Computed values

Within r2SCAN, the Ni-Pd-In compound Ni₃PdIn₄ [#229] (remark: without LO-TO splitting) is found to have a highest optical phonon frequency at Γ of 207 1/cm.